Simulation summary

solute GeH3-SnH3 in liquid H2O, reactant, before attack at the bond written as a dash; B3LYP-D4/C-PCM; Ge(central)–Sn(leaving) bond length 2.610 Å
the first transition state in the aqueous oxidation of the Ge-Sn bond of Ge(OH)3-SnH3 (a cluster model of GeSn) by H2O2, 3 further explicit waters, etchant at 1 mol/L, multistep oxidation; at this point: Ge-O forms and 3 H transfers; B3LYP-D4/C-PCM; Ge(central)–Sn(leaving) bond length 2.632 Å; magnitude of the imaginary frequency ν‡ 594 cm⁻¹; incipient Ge–O bond length 2.098 Å; ∠(forming bond, bond to LG) 88 °
second transition state in the aqueous oxidation of the Ge-Sn bond of Ge(OH)3-SnH3 (a cluster model of GeSn) by HO2⁻, 3 further explicit waters, etchant at 1 mol/L, multistep oxidation; at this point: Sn-O forms, Ge-Sn breaks, O-O breaks and 2 H transfers; B3LYP-D4/C-PCM; Ge(central)–Sn(leaving) bond length 2.753 Å; magnitude of the imaginary frequency ν‡ 459 cm⁻¹